Calculated properties

1. cubic copper (Fm-3m, cubic), Ge solute atom at the (100) surface, unreconstructed, with the step along [011], on the vicinal (9 -1 1) surface with terraces 11.4 Å wide, one Ge per 7.6 Å of step, with Ge in place of a top-layer Cu atom in the terrace's middle: DFT (PBEsol) height h above the ideal (unrelaxed) terrace 0.15 Å, shortest germanium-copper distance 2.48 Å
2. Ru (P63/mmc), solute Co on the (0001) surface, unreconstructed, with the A step (close-packed, with a square microfacet), on the vicinal (01-19) surface with terraces 10.5 Å wide on average, between A and B steps in turn, one Co per 8.1 Å of step, with Co as an adatom on the terrace, in an fcc hollow: DFT (PBEsol) height h above the ideal (unrelaxed) terrace 1.66 Å, shortest cobalt-ruthenium distance 2.34 Å
3. cubic iridium (Fm-3m, cubic), Mn solute atom at the (111) surface, unreconstructed, with the B step (close-packed, with a triangular microfacet), on the vicinal (332) surface with terraces 12.5 Å wide, one Mn per 8.1 Å of step, with Mn as an adatom on the terrace, in an hcp hollow: DFT (PBEsol) height h above the ideal (unrelaxed) terrace 1.83 Å, shortest manganese-iridium distance 2.47 Å
4. cubic ruthenium aluminide (Pm-3m, cubic), adsorbed Cl* on the (110) facet, unreconstructed, with the step along [1-11], on the vicinal (5 4 -1) surface with terraces 10.9 Å wide, one Cl per 10.3 Å of step, with Cl in the terrace's middle, bonded to 2 Ru of the terrace and 1 Al of the terrace: DFT (PBEsol) adsorbate height above the unrelaxed terrace (lower of 2 distinct values) 1.85 Å, maximum of the 2 distinct heights above the unrelaxed terrace 1.88 Å, minimum Cl–Ru separation (smallest of its 2 different values) 2.41 Å, shortest Cl-Ru interatomic distance, higher of 2 distinct values 2.42 Å